DFT-PBEsol predicts that a Cs dopant on a Rb site (Cs<sub>Rb</sub>) in AgF<sub>3</sub>Rb in I4/mcm, #140 (on 1 of 6 sublattice sites) has a lattice parameter a of 6.178 Å, a c lattice constant of 8.657 Å, a ⟨d⟩ from the doped site to its 12 NNs of 3.114 Å and a volumetric strain based on volume per atom of 0.716 %.